crystal & space group & method & result \\
\hline
RbAlBr₆ & No. 1 & r2SCAN meta-GGA & lowest zone-center optical phonon frequency (negative if imaginary) 17.41 cm-1 \\
AlBN2 & P-4m2 & DFT (PBEsol) & lowest zone-center optical phonon frequency (negative if imaginary) 423.5 cm-1; κ_l,avg (300 K) 115.2 W m-1 K-1; basal-plane (⊥ c) lattice thermal conductivity at room temperature 123.0 W m-1 K-1; κ_L,c(300 K) 99.66 W m-1 K-1; average lattice thermal conductivity of the isotopically pure crystal at room temperature 118.0 W m-1 K-1 \\